2H-WS2, H_i, net spin 0 μB at charge +1 and 1 μB at charge 0, in a metastable form at charge +1
functional: r²SCAN
remark: one vibration describes it poorly; such barriers missed their lab check, and real ones can be far lower
classical capture barrier from the configuration-coordinate curves (hole capture at charge 0): 0.03 eV

a-InZnO (In:Zn = 5:1), O atom (of a hydroxyl; neighbours In at 2.18 Å (which has 6 O), In at 2.19 Å (5 O), In at 2.32 Å (6 O); H at 0.983 Å; 0.98 Å from the defect) at interstitial H (charge +1; as a hydroxyl; nearest metals Zn at 2.3 Å, In at 2.4 Å, In at 2.4 Å, In at 2.6 Å and In at 3.7 Å)
functional: r²SCAN
remark: such values missed their lab check; a learned potential made the glass
quadrupole coupling C_Q of ¹⁷O: -4.44 MHz
field-gradient asymmetry η: 0.56

Al6Re (Cmcm, #63), 0.2 at.% excess Re
functional: RPBE + transition-state theory with r²SCAN vibrations
remark: the same calculation in r2SCAN missed its lab check on diffusion in compounds; a lower path may exist
Arrhenius activation energy at 300 °C of the net-transport (not tracer) diffusivity of Al (along c): 1.23 eV
log10 of the net-transport (not tracer) diffusivity of Al in cm²/s at 100 °C (along c): -19.3
log10 of the net-transport (not tracer) diffusivity of Al in cm²/s at 300 °C (along c): -13.5
log10 of the net-transport (not tracer) diffusivity of Al in cm²/s at 400 °C (along c): -11.9

pristine InAs(110), band of the antisymmetric deformation of CH3 bonded to Si (mixed with the antisymmetric deformation of CH3 bonded to N; 7 modes per cell) at the reacting site after the step SiMe3(NMe2) → SiMe3* + NMe2*, 1.6 nm² cell
functional: r²SCAN+rVV10
remark: the product may have lower forms
harmonic wavenumber of the band's lowest mode: 1419 cm-1
harmonic wavenumber of the band's highest mode: 1451 cm-1

anatase TiO2 (I41/amd) with F on 0.781% of the O sites (4.6×10²⁰ cm⁻³), periodic array of neutral dopants, at the undoped r2SCAN lattice, no spin-orbit coupling
functional: LAK on r²SCAN geometries
remark: not checked against measurements
Fermi level above the conduction band edge (undoped host with as many electrons in jellium): 0.206 eV

Ir(CH2CH)(C2H4)(acac) surface species on the (100) facet of Ir, acac: acetylacetonate
functional: r²SCAN+rVV10//rev-vdW-DF2
remark: the same calculation in rev-vdW-DF2 missed its lab check
formation energy (against Ir(s), CH4(g), H2O(g) and H2(g)): 6.74 eV

HfZrO4 (Pc, #7), Al_Hf-W_Hf complex, polar orthorhombic phase, Hf and Zr in alternate (001) planes, charge +1, atom: Al with 6 O at 1.89 to 2.14 Å, part of the defect
functional: HSE06 ΔSCF on r²SCAN geometries
remark: such values missed their lab check, which had only other elements
core-level Al 2p binding-energy shift (relative to Al on Hf's site at charge -1): 0.08 eV

bare cubic TaN(100), distorted, surface N atom (bonded to 5 Ta, and to Si of the adsorbate; 0.1 Å above the adsorbate-free surface's top heavy atom) beside intact adsorbed Si(OEt)4, coverage 0.65 per nm²
functional: r²SCAN+rVV10
remark: the thin slab distorts; the surface is metastable, as it has a lower form
shortest bond length N-Ta: 2.14 Å
longest bond length N-Ta: 2.76 Å
bond length N-Si (to the adsorbate): 1.74 Å

β-Ga2O3 (C2/m, #12), Zn_Ga-Li_i complex, in its lowest form at each charge
functional: DD-r²SCAN
remark: its two charges lie on unlike sites or axes; not checked against measurements
transition level above valence band (+1/0): 1.17 eV
pressure coefficient of the transition level's height above the valence band (+1/0): -3 meV/GPa
pressure coefficient of the transition level's depth below the conduction band (+1/0): 48 meV/GPa

SrF2 (Fm-3m, #225), fluorite-type structure, in shear on (111) along [11-2], other stresses relaxed
functional: r²SCAN
strain normal to the plane (at 1.4% shear strain): 0.0 %
strain normal to the plane (at 3.5% shear strain): 0.0 %
strain normal to the plane (at 7% shear strain): 0.1 %
strain normal to the plane (at 10.5% shear strain): 0.2 %
strain normal to the plane (at 14% shear strain): 0.4 %
strain normal to the plane (at 17.5% shear strain): 0.5 %

amorphous phase of In-Ga-Zn-O with 1:4:1 cation stoichiometry, O atom (neighbours Ga at 1.83 Å (which has 4 O), Ga at 1.97 Å (5 O), In at 2.16 Å (5 O); 3.82 Å from the defect) at an O vacancy (charge 0; the missing O was bonded to 1 Ga and 2 Zn; nearest metals Zn at 1.5 Å, Ga at 1.7 Å, Zn at 1.9 Å, Ga at 3.2 Å and In at 3.6 Å), 1 eV broadening, energy scale calibrated to ZnO's measured peak
functional: r²SCAN with a full core hole
remark: not checked against measurements; a learned potential made the glass; includes a lasting rearrangement of the glass
peak cross-section of the O K-edge absorption (1st of 3 peaks): 1.11 Mb
peak cross-section of the O K-edge absorption (2nd of 3 peaks): 1.04 Mb
peak cross-section of the O K-edge absorption (3rd of 3 peaks): 0.74 Mb

a Ga vacancy with added 2 H near the interface of amorphous Al2O3 on amorphous InGaZnO4, 2.2 Å into the amorphous InGaZnO4 from interface 1
functional: r²SCAN
remark: one site in one model; a metastable level in HSE06; the glass itself may hold the carrier; includes a wider rearrangement of the stack; the same calculation in HSE06 missed its lab check
transition level above valence band of amorphous InGaZnO4 (+3/+2): 0.24 eV
transition level above valence band of amorphous InGaZnO4 (+1/0): 0.86 eV

interstitial oxygen near the SiO2-on-Si0.75Ge0.25(110) interface, Si0.75Ge0.25 strained to Si, 1.8 Å into the Si0.75Ge0.25 from interface 1, bonded to 2 Si at charge 0, bonded to 2 Si at charge -2
functional: HSE06
remark: one site in one model; this method missed its lab check
effective correlation energy U (charge -1): -1.29 eV

gaseous ReOBr, name: bromooxorhenium
functional: binary-encounter-Bethe (BEB) theory on G0W0 levels//ωB97X-D3(BJ)
remark: not checked against measurements
peak total electron-impact ionization cross section: 11.3 Å²
electron energy at the peak of the ionization cross section: 70 eV

(101) surface of α-cristobalite SiO2 with 4.9 Q³ silanols per nm², reaction O-Al(iBu)2* + NH3 → O-Al(iBu)(NH2)* + isobutane (co-reactant's ligand exchange; following O-H* + Al(iBu)3 → O-Al(iBu)2* + isobutane; the grafted Al is bonded to one O and one OH of the surface), 1.63 nm² cell
functional: RPBE//r²SCAN+rVV10
remark: r2SCAN+rVV10 missed its lab check on barriers; a barrierless path may exist
activation barrier (from the adsorbed state): 0.91 eV
transition-state energy (relative to the separated reactants): 0.20 eV
reverse barrier (from the adsorbed products): 0.68 eV

gaseous BMe2(NiPr2), name: (diisopropylamino)dimethylborane
functional: binary-encounter-Bethe (BEB) theory on G0W0 levels//ωB97X-D3(BJ)
remark: not checked against measurements
total electron-impact ionization cross section at 70 eV: 28.5 Å²
total electron-impact ionization cross section at 100 eV: 27.6 Å²
total electron-impact ionization cross section at 200 eV: 21.7 Å²
total electron-impact ionization cross section at 500 eV: 12.6 Å²
total electron-impact ionization cross section at 1000 eV: 7.61 Å²

gaseous TeCl(OtBu), name: (tert-butoxo)chlorotellurium
functional: G0W0@ωB97X-D3(BJ)//ωB97X-D3(BJ)
remark: not checked against measurements
binding energy of occupied level 14 (counted from the highest, with levels of like energy grouped): 20.1 eV
binding energy of occupied level 15 (counted from the highest, with levels of like energy grouped): 22.7 eV
binding energy of occupied level 16 (counted from the highest, with levels of like energy grouped): 25.1 eV
binding energy of occupied level 17 (counted from the highest, with levels of like energy grouped): 25.1 eV
binding energy of occupied level 18 (counted from the highest, with levels of like energy grouped): 30.8 eV

reaction ScCp2Cl* → ScCpCl* + (Cp)* on Al/Sc-terminated Al3Sc(111) precovered with 6.9 CH3 per nm², 2.03 nm² cell
functional: optB88-vdW//rev-vdW-DF2
remark: the same calculation in rev-vdW-DF2 missed its lab check on clean surfaces' barriers; the barrier may be far too high, as the path may not begin at the reactant's lowest pose; DFT didn't follow the whole path
activation barrier from the adsorbed reactant: 1.76 eV
energy of the transition state relative to the gas-phase reactant: 0.76 eV

silicon-doped c-SrTiO3 (Pm-3m) (Si on 6.25% of Ti sites, 1.0×10²¹ Si atoms per cm³), periodic array of neutral dopants, at the undoped r2SCAN lattice
functional: r²SCAN
remark: not checked against measurements
mean linear lattice strain if the cell were freed: -0.402 %
linear lattice strain per dopant density: -3.84 Å³
computed change in the band gap from the dopants' lattice strain alone: 0.027 eV

zinc-blende BP (F-43m, #216), Cl_i, charge +1, no free-carrier scattering, 1e20 defects/cm³
functional: HSE06 (partly with r²SCAN force constants) + T-matrix and Boltzmann transport
remark: the same calculation in r2SCAN missed its lab check on dopants that give free carriers; from a small supercell, whose images affect the defect strongly
lattice thermal conductivity at 300 K (free paths limited by boundaries to 20 nm): 27.7 W/(m K)
lattice thermal conductivity at 300 K (free paths limited by boundaries to 100 nm): 62.8 W/(m K)
lattice thermal conductivity at 300 K (free paths limited by boundaries to 1000 nm): 115 W/(m K)

cobalt interstitial in amorphous WO3, mean over cells' lowest sites
functional: HSE06 on r²SCAN geometries
remark: not checked against measurements; a learned potential made the glass
transition level above valence band (+3/+2): 1.29 eV

gas-phase reaction Mo(MeCp)(CO)(NO) + Si(NH2)(OSiH3)3 → MoH(NHSi(OSiH3)3)(MeCp)(CO)(NO), second reactant: a molecular model of an amino group on oxide; surface modeled: silicon oxynitride
functional: ωB97X-D3(BJ)
remark: the path may end in a higher isomer of the product
Hirshfeld charge on the Mo in the product: 0.49 e

InGaZnO4 (P2/m), Al on Ga's site next to interstitial O, Ga and Zn ordered in rows, charge -2, C1 symmetry, atom: the defect's Al, with 5 O as neighbours
functional: r²SCAN
remark: the structure may be metastable in r2SCAN
on-site force constant (stiffest axis, with all other atoms held): 30.9 eV/Å²
on-site force constant (middle axis, with all other atoms held): 25.5 eV/Å²
on-site force constant (softest axis, with all other atoms held): 13.5 eV/Å²

Si3N4 on the polar faces of Al0.25Ga0.75N, N atom (bonded to 2 Al at 1.83 to 1.84 Å and 2 Ga at 1.91 to 2.20 Å; 2.5 Å from the defect's centre; 1.5 Å into the Al0.25Ga0.75N from the interface at the N face (000-1) of Al0.25Ga0.75N) at an N vacancy (charge -1; 3.3 Å into the Al0.25Ga0.75N from the interface at the N face (000-1) of Al0.25Ga0.75N) in a stack
functional: PBEsol ΔSCF on HSE06 geometries
remark: atoms' shifts narrowly missed their lab check; one small model of the interface
core-level N 1s binding-energy shift (relative to the same atom without the defect): -1.76 eV
initial-state part of the N 1s shift (relative to the same atom without the defect): -1.70 eV
final-state (screening) part of the N 1s shift (relative to the same atom without the defect): -0.06 eV

pristine GaN (10-10) facet, C atom (bonded to H, 2 C and Mg; one of 4 alike) of intact adsorbed MgCp2, coverage 1.01 per nm²
functional: r²SCAN ΔSCF on r²SCAN+rVV10 geometries
remark: its lab check passed, but had no case like this; partly dissociated, with a bond stretched by over 18%
core-level C 1s binding energy (from the vacuum level of the adsorbate-free surface, calibrated to one measured line): 289.72 eV

monoclinic HfO2(010) sandwiched between TiN(001) electrodes, N atom (bonded to 4 Ti at 1.97 to 2.23 Å and 1 La at 2.36 Å; bonded to the added La; in the electrode's outer plane) at La on Ti's site (1.0 Å outside the electrode's outer plane) in a stack
functional: PBEsol ΔSCF on r²SCAN geometries
remark: atoms' shifts narrowly missed their lab check; one small model of the interface; the stack has a lower, rebuilt form; includes a wider rearrangement of the stack
core-level N 1s binding-energy shift (relative to the same atom without the defect): -0.41 eV
initial-state part of the N 1s shift (relative to the same atom without the defect): -0.46 eV
final-state (screening) part of the N 1s shift (relative to the same atom without the defect): 0.05 eV

adsorbate-free RuAl(110), ordered monolayer of the alkyne C6H10 (R-C≡CH → RCC* + ½ H2, R = butyl), 3.19 molecules per nm², 2 per cell
functional: rev-vdW-DF2
remark: r2SCAN+rVV10's magnetism here may be an artefact
number of gauche bonds in the tails: 0 per cell
mean number of bonds to the surface: 4 per molecule
mean bond length from the molecule's C to the surface's Ru: 2.04 Å
mean bond length from the molecule's C to the surface's Al: 2.38 Å

TaAl3 (I4/mmm, #139), D022 structure, in hydrostatic tension
functional: PBEsol
hydrostatic tensile stress (at 12% mean linear strain): 22.9 GPa
hydrostatic tensile stress (at 14% mean linear strain): 23.5 GPa
hydrostatic tensile stress (at 16% mean linear strain): 23.6 GPa
hydrostatic tensile stress (at 18% mean linear strain): 23.3 GPa
hydrostatic tensile stress (at 20% mean linear strain): 22.7 GPa

single lithium atom on free-standing graphene with a C monovacancy under a 2% biaxial tensile strain
functional: RPBE on r²SCAN+rVV10 geometries
remark: the same calculation in r2SCAN+rVV10 missed its lab check
energy relative to an adatom on the pristine sheet (at its deepest site): -1.43 eV
energy relative to an adatom on the pristine sheet (at the transition state for passing through): 1.01 eV

a shorted capacitor of wurtzite Al0.67Sc0.33N (0001) between Mo(110) electrodes, 8 cation planes thick, ordered alloy with zigzag chains of the rarer cation, bcc Mo strained to fit the film, abrupt single-domain model, with Al in place of the metal of the electrode's first plane at its top interface, at the bottom electrode
functional: PBEsol with a finer k-mesh on r²SCAN+rVV10 geometries
remark: the same calculation in r2SCAN+rVV10 missed its lab check; an electrode reconstructed; includes any change in the interface's bonding
change in the electron barrier on polarization switching (pointing away from the electrode minus toward it): -0.39 eV

bare Ti(0001), C atom (in C6H5CoO; bonded to H, 2 C and Co, and to Ti of the surface) of the adsorbed product of the step CoCp(CO)2 → Co(C5H5)(CO)* + CO*, coverage 0.84 per nm²
functional: PBEsol ΔSCF on r²SCAN+rVV10 geometries
remark: not checked against measurements; the product may have lower forms
core-level C 1s binding-energy shift (relative to C bonded to H, 2 C and Co in gaseous CoCp(CO)2, after adding the adsorbate-free surface's work function): -1.59 eV

gaseous C2H5F, name: fluoroethane
functional: G0W0@ωB97X-D3(BJ)//ωB97X-D3(BJ)
binding energy of occupied level 7 (counted from the highest, with levels of like energy grouped): 17.4 eV